Simulation summary

Compound; Space group; Functional; Result
Fe₂NiPt₆; Fmmm; r²SCAN; density of states at the Fermi level 0.43 per eV per atom
WFeRuIr; Pmmm; r²SCAN; "DOS at EF with SOC 0.63 per eV per atom; cohesive energy including spin-orbit coupling 6.24 eV per atom"
Sc₂CoAuC; P4/mmm; r²SCAN; magnetic moment per atom 0.00 μB/atom
Ti₂GaN MAX phase; -; r²SCAN; "⟨V_Bader⟩(Ti) 9.7 Å^3; ⟨V_Bader⟩(Ga) 20.8 Å^3; ⟨V_Bader⟩(N) 11.3 Å^3"
Ba5Sr5In2; C2/m; r²SCAN; "elastic constant C44 9.8 GPa; elastic constant C55 7.2 GPa; elastic constant C66 8.2 GPa; elastic constant C15 0.1 GPa; elastic constant C25 0.2 GPa; elastic constant C35 -0.6 GPa"
C8H24Cl2N2O; C2/c; r²SCAN+rVV10; "⟨V_Bader⟩(C) 8.1 Å^3; ⟨V_Bader⟩(H) 5.4 Å^3; ⟨V_Bader⟩(O) 19.6 Å^3; ⟨V_Bader⟩(N) 13.2 Å^3; ⟨V_Bader⟩(Cl) 34.5 Å^3"
TiNbMo₆; Amm2; r²SCAN; "reflectivity for light of wavelength 450 nm 59 %; reflectivity for light of wavelength 550 nm 60 %; reflectivity for light of wavelength 633 nm 60 %; reflectivity for light of wavelength 650 nm 61 %"
Ca₂Zn₅Ge; Cmcm; r²SCAN; density of states at the Fermi level 0.52 per eV per atom
Li₃Sm₂DyTe₆; C2/m; r²SCAN+rVV10 shifted to the HSE06 gap; "refractive index in the long-wavelength limit 2.79; electronic contribution to the dielectric constant 7.77; optical constant n at 589 nm 3.21; long-wavelength birefringence 0.129; refractive-index anisotropy at 589 nm 0.257; photon energy at which the direct absorption coefficient reaches 1 μm⁻¹ 2.71 eV"
TaS2Br2; P-1; r²SCAN+rVV10; "E_hull 22 meV/atom; energy of cohesion 4.44 eV per atom; mass density 5.52 g/cm^3; formation enthalpy with spin-orbit coupling -0.938 eV per atom"
La₂RhIr; Amm2; r²SCAN; "Vzz at the Rh nucleus 6.59 ×10²¹ V/m²; electric field gradient asymmetry η at the rhodium nucleus 0.40"
Sr3Al2TaO9; P-3m1; r²SCAN; magnetic moment per atom 0.00 μB/atom
K₂CaZrSe₄; P2/m; r²SCAN+rVV10; "⟨V_Bader⟩(K) 21.2 Å^3; ⟨V_Bader⟩(Ca) 13.5 Å^3; ⟨V_Bader⟩(Zr) 13.9 Å^3; ⟨V_Bader⟩(Se) 37.6 Å^3"
Mg₅Pt₆Zn; Cmmm; r²SCAN; "average partial charge on magnesium by Bader partitioning 1.63 e; average partial charge on platinum by Bader partitioning -1.45 e; average partial charge on zinc by Bader partitioning 0.55 e"
SrSnTa₂O₇; I4̄m2; r²SCAN; "NN Ta–O separation 1.90 angstrom; NN Sn–O separation 2.34 angstrom; NN Sr–O separation 2.70 angstrom"
Tb₃O₂(SeO₃)₂Cl; Pnma; r²SCAN; inverse volume compressibility 73.0 GPa